According to r2SCAN meta-GGA, Lu4S5O3 in Cm has a Debye temperature Θ$_{D}$ from the average sound velocity of 272.0 K.
At the MACE-MPA-0+D3(BJ) (machine-learned potential) level, Mg5BeNiO8 in Immm shows a Debye temperature Θ$_{D}$ from the average sound velocity of 742.4 K.
According to rigid-ion Morse (force field), Ca$_{2}$SiGeO$_{6}$ in Fm$\bar{3}$m has a Debye temperature Θ$_{D}$ from the average sound velocity of 771.0 K.
At the PET-MAD-S 1.6 (machine-learned potential) level, In$_{4}$AlN$_{5}$ in Cm shows a Debye temperature Θ$_{D}$ from the average sound velocity of 439.6 K.
At the DFT (PBEsol) level, TaPd$_{6}$Cu$_{5}$ in Cmmm shows a Debye temperature Θ$_{D}$ from the average sound velocity of 338.0 K.
According to DFT (PBEsol), MgZrTiO$_{5}$ in C2/m has a Debye temperature Θ$_{D}$ from the average sound velocity of 559.0 K.
At the PET-OMAD-S+D3(BJ) (machine-learned potential) level, Sc$_{2}$Sb$_{2}$S$_{3}$Te$_{3}$ in Pm shows a Debye temperature Θ$_{D}$ from the average sound velocity of 231.4 K.
At the DFT (PBEsol) level, Zr$_{3}$Pt$_{3}$ZnAl$_{2}$ in Amm2 shows a Debye temperature Θ$_{D}$ from the average sound velocity of 283.5 K.